| Compound | Symmetry | Case | Functional | Remark | Result | experimental value |
|---|---|---|---|---|---|---|
| YNi₂Si₂ | I4/mmm, tetragonal | +1.6% [100] uniaxial strain, lateral dimensions fixed | PBEsol | - | density of states within about 0.2 eV of the Fermi level 0.607 states/eV per atom; energy relative to the unstrained cell 2.684 meV/atom; uniaxial stress, positive in tension 3.943 GPa | - |
| ZnSnPb2O4 | I4mm | - | PBE | doubtful: it includes the strain energy of another functional's geometry | energy of formation -1.19 eV/atom | - |
| CoPd | P-3m1 | - | EAM (force field) | - | volume 13.2 Å³/atom | - |
| Sc₅InN₆ | C2/m, monoclinic | - | PBE | - | energy of formation -1.52 eV/atom | - |
| PtCo₂NiB₄ | Pm, monoclinic | (100) plane strained biaxially by -0.5% | r²SCAN | - | volume 8.5 Å³/atom | - |
| Pb2HfZrO6 | P4/mmm | - | LDA | doubtful | hole mass (harmonic mean over directions) 1.615 m_e | - |
| Li₂TiSiO₅ | P4/nmm, tetragonal | (001) plane strained biaxially by +1.5% | PBEsol | - | volume 10.2 Å³/atom | - |
| Fe₂Pt₃Ni | P2/m, monoclinic | +3% [001]/[010] shear strain | PBE | - | net moment 1.29 μB/atom | - |
| Ge₂BiSb₃Te₈ | Cm, monoclinic | [100] axis strained uniaxially by -1.6% | PBEsol | - | lattice constant a 13.17 Å; lattice constant b 6.020 Å; lattice constant c 12.24 Å; density 6.522 g/cm³; mean distance to the nearest neighbour 2.822 Å; shortest distance from Ge to its first shell of neighbours 2.721 Å | - |
| W3Ta3PtAg | Pmmm | - | PBEsol | - | volume 16.3 Å³/atom | - |
| AgAu₂N | P4/mmm, tetragonal | - | RPBE | - | energy of formation 0.70 eV/atom | - |
| InSe | F-43m | - | WC | - | calculated band gap 0.00 eV | InSe (γ, R3m): band gap = 1.25 eV (single crystal, 298 K, PL peak energy, exfoliated multilayer flake about 20 nm thick, photoluminescence) |